Calculated properties

With HSE06 (relaxed in HSE06), we obtain for fluorine substituting for oxygen in amorphous InGaZnO4 generated with a cooling rate of 270 K/ps (O site with bonds of 1.90 Å to Ga, 1.98 and 2.05 Å to Zn and 2.19 Å to In before substitution) (remark: a learned potential made the glass; not checked against measurements; one site in one model; includes a lasting rearrangement of the glass) a transition level ε(+/−) measured down from the CBM of -0.66 eV.